bare Ir(111), band of the antisymmetric C-H stretch of CH3 bonded to N (2 modes per cell) at the reacting site after the step SiMe3* → SiMe2* + Me* (earlier: SiMe3(NMe2) dissociates at its bond to NMe2), 1.0 nm² cell | r2SCAN+rVV10 (remark: such values missed their lab check in r2SCAN+rVV10; the product may have lower forms) | harmonic wavenumber (intensity-weighted mean): 3062 cm-1 | anharmonic wavenumber (Morse estimate): 2897 cm-1 | harmonic wavenumber with D in place of H: 2270 cm-1
4H polytype SiC(11-20), adsorbed Br coverage 7.5 nm⁻² on the initially clean surface, periodic surface cell, 1.07 nm² in area | HSE06//r2SCAN+rVV10 (remark: r2SCAN+rVV10 missed its lab check on level shifts) | highest occupied level of the slab's upper half (relative to vacuum): -6.81 eV | lowest unoccupied level of the slab's upper half (relative to vacuum): -4.71 eV
wurtzite aluminum nitride (P6₃mc), nearest-neighbor Ga_Al–V_Al pair, charge -1, spin 1, about C1 symmetry, nucleus: Al with 4 N at 1.87 to 1.90 Å, 1.87 Å from the atom with the most spin | PBEsol on HSE06 geometries | quadrupole coupling eQVzz/h of ²⁷Al: 3.64 MHz | net spin on the atom (in its Voronoi cell): 0.002 electrons
amorphous InGaZnO₄ surface with OH at an areal density of 6.9 nm⁻², surface O atom (bonded to Ga, Zn and In, and to In of the adsorbate; 2.0 Å below the adsorbate-free surface's top heavy atom) beside the adsorbed product of the step O-In(acac)2* + H2O → O-In(OH)(acac)* + Hacac (earlier: In(acac)3 binds at O-H and loses acac as Hacac), areal coverage of 0.86 per square nanometer | HSE06 ΔSCF on r2SCAN+rVV10 geometries (remark: its lab check passed, but had no case like this; one small patch, and a learned potential made the glass; the surface is metastable, as it has a lower form; the product may have lower forms) | core-level O 1s binding energy (from the vacuum level of the adsorbate-free surface, calibrated to one measured line): 535.00 eV | core-level O 1s binding-energy shift (relative to the substrate's own line): 0.46 eV
SiH₂CH₃* dissociation to SiHCH₃* + H* on the Ti₅Si₃(0001) surface exposing both Si and Ti | rev-vdW-DF2 (remark: not checked against measurements; the program warned about an electronic state) | reaction energy (each species adsorbed separately): -0.54 eV
monoclinic hafnia (P2₁/c), nearest-neighbor C_O–Ta_Hf pair, charge -2, spin 1/2, on the O site with 4 Hf at a mean 2.20 Å, about C1 symmetry, nucleus: Hf with 6 O at 2.06 to 2.27 Å and 1 C at 2.19 Å, 3.42 Å from the atom with the most spin | PBEsol on HSE06 geometries (remark: hardly checked against measurements for such a metal; the isotropic part lacks core polarization) | isotropic ¹⁷⁷Hf hyperfine coupling a: 7.26 MHz | axial ¹⁷⁷Hf hyperfine coupling b (A∥ = a + 2b): -1.07 MHz
gas-phase dissociative ionization e⁻ + La(NEtMe)2(OH) → La(NEtMe)(OH)⁺ + NEtMe + 2 e⁻ | B2GP-PLYP-D3(BJ)//ωB97X-D3(BJ) (remark: not checked against measurements) | thermochemical threshold energy at 0 K: 8.08 eV
bare Al(111), ordered monolayer of the carboxylic acid C13H23F3O2 (R-COOH → RCOO* + ½ H2, R = 12,12,12-trifluorododecyl), 4.84 molecules per nm², 1 per cell | BEEF-vdW on rev-vdW-DF2 geometries (remark: this kind of calculation missed its lab check; such changes were mostly too negative; a thicker slab binds a little more weakly) | change in work function on coating: 0.00 eV